DFT results

Task: estimate the HSE06 result for Ag5PO4F2 (Amm2, no. 38) (-1.5% uniaxial strain along [100]).
Answer: computed minimum vertical band gap 2.023 eV, strain-induced change in total energy 0.751 meV/atom and σ (uniaxial, tension positive) -1.071 GPa

Q: What does SCAN+rVV10 give for Hf4SnS4Se6 (P3m1)?
A: The computed minimum vertical band gap is 1.280 eV.

Task: estimate the HSE06 result for YAgSe2 (P-42_1m, no. 113).
Answer: computed minimum vertical band gap 1.892 eV

Task: estimate the OFR2 result for Cu2HgSiS4 (I-42m, no. 121).
Answer: computed minimum vertical band gap 0.508 eV

Task: estimate the HSE06 result for CsRbV2N4 (F-43m, no. 216) (-3.6% biaxial strain in the (001) plane).
Answer: computed minimum vertical band gap 1.216 eV, strain-induced change in total energy 20.45 meV/atom and direction-averaged in-plane stress σip (positive for tension) -5.157 GPa